Calculated properties

HfLiAu3Hg in Cm
functional: r2SCAN meta-GGA
remark: doubtful: the cell and its end members may not have kept one structure
formation energy referenced to the C2/m phases of HfAu4Hg and HfLi4Hg: -149.3 meV atom⁻¹